formula  case  method  remark  result
isolated slab with 2 metal-atom layers built from bulk P21/c HfO2 in the (100) orientation  bare  r2SCAN+rVV10  not checked against measurements; the k-mesh can miss a band edge  mean ionization potential (IP) of the top and bottom surfaces 7.64 eV; mean electron affinity of the two faces 3.48 eV; calculated band-gap energy (counting any surface states) 4.16 eV
free-standing Hf0.5Zr0.5O2 slab (parent phase: polar orthorhombic Pca21, orientation: (110), cation layers: 7)  polar axis c, Hf and Zr in alternate planes, bare  r2SCAN+rVV10  the same calculation in HSE06 missed its lab check; the k-mesh can miss a band edge  bulk-referenced ionization potential on the side with the higher vacuum level 6.29 eV; ionization energy (IE) from the bulk VBM to the lower of the two faces' vacuum levels 6.15 eV